Rb-Li-Al-Bi compound Rb2LiAlBi2 (Ibam) by r2SCAN+rVV10 shifted to the HSE06 gap => RI at 589 nm (along a) 3.62, index of refraction along b at a wavelength of 589 nm 3.50, index of refraction along c at a wavelength of 589 nm 3.81
BS (R3m) by r2SCAN+rVV10 shifted to the HSE06 gap => n_⊥c (λ = 589 nm) 2.59, index of refraction along c at a wavelength of 589 nm 2.20
FrPbBiCl6 (P312) by r2SCAN shifted to the HSE06 gap + spin-orbit coupling => n_⊥c (λ = 589 nm) 1.94, index of refraction along c at a wavelength of 589 nm 1.92
ordered Mg0.5Zn0.5TiO3 (R3) by r2SCAN shifted to the HSE06 gap => n_⊥c (λ = 589 nm) 2.24, index of refraction along c at a wavelength of 589 nm 2.06
chalcopyrite AgAlSe2 (I-42d) by r2SCAN shifted to the HSE06 gap => n_⊥c (λ = 589 nm) 2.61, index of refraction along c at a wavelength of 589 nm 2.57 [expt.: refractive index 2.47 (chalcopyrite)]
Rb2HgZrCl6 (R-3) by r2SCAN+rVV10 shifted to the HSE06 gap => n_⊥c (λ = 589 nm) 1.91, index of refraction along c at a wavelength of 589 nm 1.89
Mg4SnN4 (magnesium tin nitride) (P-1) by r2SCAN shifted to the HSE06 gap => 589 nm refractive index along an indicatrix axis inclined at 22° to b 2.45, index of refraction at 589 nm along a principal axis tilted 36° from a 2.47, principal refractive index at 589 nm (axis inclined 38° to c) 2.63
MgSc2S4 (magnesium scandium sulfide) (Pnma) by r2SCAN shifted to the HSE06 gap => RI at 589 nm (along a) 2.61, index of refraction along b at a wavelength of 589 nm 2.63, index of refraction along c at a wavelength of 589 nm 2.58